Calculated properties

With r2SCAN molecular dynamics, we obtain for the Hf recoil in hafnium dioxide (HfO$_2$) (monoclinic baddeleyite structure, axes a < b < c, β = 99°, bonded to 7 O, 192-atom cell at 0 K, kicked about 3° off [100], 33° from pointing at a bonded neighbour, on a line that passes 1.1 Å from the O atom 1.7 Å ahead) (remark: this method missed its lab check in oxides; may be off, as a trajectory didn't conserve energy well; the damage lies in a narrow window, as a stronger kick left none; from the kinematics of one head-on collision with a free atom) a threshold H ion energy for any lasting displacement damage of 613 eV, a threshold He ion energy for any lasting displacement damage of 160 eV, a threshold B ion energy for any lasting displacement damage of 63.6 eV, a threshold F ion energy for any lasting displacement damage of 39.4 eV, a threshold Ar ion energy for any lasting displacement damage of 22.9 eV and a threshold As ion energy for any lasting displacement damage of 16.4 eV.

With r2SCAN-D4//ωB97X-D3(BJ), we obtain for gaseous SH (name: sulfanyl radical) (remark: not checked against measurements) a VIE of 10.39 eV, an adiabatic ionisation energy of 10.37 eV, an EA_v of 2.20 eV and a first VDE of the corresponding monoanion of 2.20 eV.

Calculations on Mn on Ga's site in zinc-blende GaP in F-43m (in its lowest form at each charge) with hybrid DFT (HSE06) (remark: not checked against measurements) yield a defect relaxation volume for q = 0 of 2.8 Å^3, a lowest (most negative or least positive) strain derivative of the formation energy among defect orientations, (001) biaxial tension, q = 0 of -83 meV/%, a maximum dE_f/dε over defect orientations for biaxial tensile strain in the (001) plane, charge state 0 of 15 meV/%, a lowest slope of formation energy vs. tensile strain among defect orientations, uniaxial stress along [110], charge 0 of -40 meV/% and a strain derivative of the defect formation energy for uniaxial stress along [110] (tensile strain positive), charge state 0, maximum over defect orientations of 7 meV/%.

With r2SCAN+rVV10, we obtain for a parallel-plate capacitor of wurtzite-type Al$_{0.67}$Sc$_{0.33}$N(0001) with both Pt(111) plates grounded (8 cation planes thick, ordered alloy with zigzag chains of the rarer cation, fcc Pt strained to fit the film, abrupt single-domain model, with Mg in place of all the outermost cations at its top interface, polarized toward the top interface, polarity named as it started, planes counted from the interface that the polarization points away from) (remark: not checked against measurements; the film didn't stay uniform, so its phase and any polarization are only the starting ones) an out-of-plane polar cation–anion displacement in cation layer 1 of 0.42 Å, an out-of-plane polar cation–anion displacement in cation layer 2 of 0.50 Å, an out-of-plane polar cation–anion displacement in cation layer 3 of 0.50 Å, an out-of-plane polar cation–anion displacement in cation layer 4 of 0.50 Å, an out-of-plane polar cation–anion displacement in cation layer 5 of 0.48 Å and an out-of-plane polar cation–anion displacement in cation layer 6 of 0.48 Å.

With PBE0-D3(BJ)//ωB97X-D3(BJ), we obtain for the gas-phase dissociative electron attachment e⁻ + InMe(Me-amd) → InMe⁻ + Me-amd (Me-amd: N,N'-dimethylacetamidinato) (remark: not checked against measurements) a thermochemical threshold E$_{th}$(0 K) of 1.69 eV.

Calculations on an O atom (neighbours Zn at 1.87 Å (which has 4 O), Zn at 1.91 Å (4 O), In at 2.00 Å (5 O)) in amorphous In-Zn-O with In:Zn = 1:1 (defect-free, quenched sample 1, 1 eV broadening, energy scale calibrated to ZnO's measured peak) with r2SCAN with a full core hole (remark: not checked against measurements; a learned potential made the glass) yield an O K-edge XAS peak cross-section (1st of 4 peaks) of 0.71 Mb, a peak absorption cross section at the oxygen K edge (2nd peak out of 4) of 0.93 Mb, an O K-edge XANES peak cross-section (peak 3 of 4) of 0.77 Mb and a photoabsorption cross-section σ at O K-edge peak 4 of 4 of 0.48 Mb.

Calculations on gaseous Pd(allyl)H (name: (allyl)hydridopalladium) with ωB97M-V without VV10//ωB97X-D3(BJ) (remark: not checked against measurements) yield an α$_{iso}$ (static, electronic) of 11.0 Å^3.

Calculations on near-interface H interstitial in HfO$_2$/Si(001) (0.6 Å into the Si from interface 1, the upper (001) face of Si against HfO2, bonded to 1 O at charge +1, bonded to 1 Hf + 1 Si at charge -1) with hybrid DFT (HSE06) (remark: one site in one model; its depth differs with its charge; this method missed its lab check) yield a disproportionation energy U_eff for 2 D^q → D^(q+1) + D^(q−1), q = 0 of -1.69 eV.